Q: What does HSE06 on r²SCAN geometries give for a Zn atom (neighbours O at 1.85, 1.90 and 1.93 Å; nearest metal Ga at 3.01 Å; 2.41 Å from the defect) at an O vacancy holding one H (charge 0; as H on metal; the missing O was bonded to 2 In and 1 Zn; nearest metals In at 1.9 Å, In at 2.3 Å, Zn at 2.4 Å, In at 3.2 Å and Zn at 3.3 Å) in amorphous InGaZnO<sub>4</sub> with a low mass density of 5.53 g cm⁻³ (remark: not checked against measurements; a learned potential made the glass; the isotropic part lacks core polarization; this form is never the stable one in HSE06)?
A: The isotropic ⁶⁷Zn hyperfine coupling constant is 2.0 MHz, the principal ⁶⁷Zn hyperfine coupling constant of smallest magnitude is 0.5 MHz, the ⁶⁷Zn hyperfine principal value (intermediate in magnitude) is 1.2 MHz and the principal ⁶⁷Zn hyperfine coupling constant of largest magnitude is 4.3 MHz.